Formula, Symmetry, Method, Softest optical mode frequency at q = 0 (negative if unstable) [cm-1]
MoFePt2, #123, MACE-MPA-0 (machine-learned potential), 86.94
Rh2CoNi2Al5, #12, GGA-PBEsol, 129.0